{"formula": "rocksalt GdTe", "xc": "DFT-r2SCAN", "net magnetization [μB/atom]": 0.00}
{"formula": "In7MnAg8Te12Se3I", "sg": "No. 1", "xc": "r2SCAN+rVV10", "net magnetization [μB/atom]": 0.00}